We ran GGA-PBEsol on tetragonal LaBiO₄ (I4₁/a) and found that its formation energy is -2.02 eV/atom. We ran mBJ on HfSiO4 (I41/amd) (+1% biaxial strain in the (110) plane) and found that its theoretical band gap is 7.01 eV. Measurements on unstrained HfSiO4 (amorphous) find a band gap of 6.0 eV. We ran r2SCAN+rVV10 on monoclinic Tl₂In₃Cl₂Br₃ (Cm) and found that its volume is 33.8 Å³/atom. When tetragonal MgBeGeSiAs₄ (I4̄) is calculated with SevenNet-0 (machine-learned potential), the formation energy is -0.23 eV/atom. When tetragonal ordered Zr₀.₇₅Hf₀.₂₅Zn (P4/mmm) is calculated with GGA-PBEsol (remark: doubtful), the resistivity at 300 K is 32.3 μΩ cm. When cubic MgScCu₄ (F4̄3m) is calculated with r²SCAN, the lattice constant a is 7.002 Å, the density is 6.259 g/cm³, the mean distance to the nearest neighbour is 2.611 Å, the shortest distance from Cu to its first shell of neighbours is 2.465 Å and the longest distance from Cu to its first shell of neighbours is 2.485 Å. When stannite Ag₂CoSnS₄ ((100) in-plane biaxial strain of +1.6%, no out-of-plane cell relaxation) is calculated with r²SCAN, the magnetic moment is 0.00 μB/atom. We ran r²SCAN on scheelite-type lutetium arsenate and found that its density is 7.756 g/cm³, its mean distance to the nearest neighbour is 1.796 Å, its lattice constant a is 4.935 Å, its lattice constant c is 11.04 Å and its mean distance from the As site to its 4 nearest neighbours is 1.699 Å. When monoclinic Ag₂Ga₂Se₃Te (C2) is calculated with LAK (remark: doubtful: it includes the strain energy of another functional's geometry), the formation energy is -0.52 eV/atom. We ran rVV10 on monoclinic ruthenium tetroxide (C2/c) (remark: without LO-TO splitting) and found that its highest zone-center phonon is 933 cm-1. We ran PET-MAD-S 1.6 (machine-learned potential) on orthorhombic Li₂InCl₃ (Immm) and found that its formation energy is -1.67 eV/atom. We ran HSE on Cu3PS4 (Pmn21) (-0.5% biaxial strain in the (010) plane) and found that its theoretical smallest direct gap is 2.422 eV.